Ru4WTa5 (space group P4/mmm) was studied in r²SCAN (remark: doubtful: the cell is unstable against strain in DFT), where its elastic stiffness c11 equals 276.1 GPa, its elastic stiffness c12 equals 316.3 GPa, its elastic stiffness c13 equals 199.6 GPa, its elastic stiffness c33 equals 406.6 GPa and its elastic stiffness c44 equals 91.69 GPa. Within HSE12s, Mg3BN3 (space group P4/mmm) (+1.5% [001] uniaxial strain, lateral dimensions fixed) is found to have a computed lowest direct band-gap energy E_dir of 1.755 eV. PbRhSc (space group Pnma) was studied in r²SCAN, where its heat of formation equals -0.6 eV atom⁻¹. Sn3Pd7 (space group C2/m) (ε_biax = +2% in the (001) plane) was studied in HSE, where its N(E) within ~0.2 eV of EF equals 0.318 states/eV per atom, its strain energy equals 7.665 meV per atom and its average in-plane stress (tensile positive) equals 3.247 GPa. Within AM05, CuCoFe2B4 (space group Imm2) (-2.4% axial strain in the [100] direction) is found to have a N(E) within ~0.2 eV of EF of 0.571 states/eV per atom, an electron spin polarization in an energy window around EF of -40.59 % and a maximum atom-resolved spin moment of 0.773 μB. In3Te (space group Imm2) was studied in GGA-PBEsol, where its volume equals 28 Å3/atom. Within MACE-MPA-0 (machine-learned potential), Ni3Pt4Cu (space group I4/mmm) is found to have a compression modulus of 208 GPa. AgCaAs (space group P-6m2) was studied in GAM, where its N(E) within ~0.2 eV of EF equals 0.094 states/eV per atom.